r2SCAN meta-GGA predicts that H interstitial near SiO2 on both polar faces of GaN (in the GaN layer, 5.0 Å from its Ga-polar (0001) boundary with SiO2 (interface 1), +1 state bonded to 1 N, -1 state to 3 Ga) (remark: one site in one model; a metastable level in HSE06; the same calculation in HSE06 missed its lab check) has a transition level above valence band of GaN (0/-1) of 1.38 eV. TASK predicts that a Ga vacancy near the interface of Al2O3 on GaN(0001) (6.1 Å deep in GaN from interface 1, the Ga-polar (0001) face of GaN in contact with Al2O3, 4-fold N coordinated) (remark: one site in one model; a metastable level in HSE06; the defect moves or rebonds away from this site; the same calculation in HSE06 missed its lab check) has a transition level above valence band of GaN (+3/+2) of 0.53 eV. r2SCAN meta-GGA gives an N vacancy near the interface of Si3N4 deposited on the polar faces of GaN (amorphous Si3N4 on GaN(0001) (Ga face), interface no. 1, 3.4 Å from the interface into the Si3N4, site with 3 Si nearest neighbours) (remark: one site in one model; one charge is only metastable; the same calculation in HSE06 missed its lab check) a transition level above valence band of GaN (0/-1) of 2.64 eV.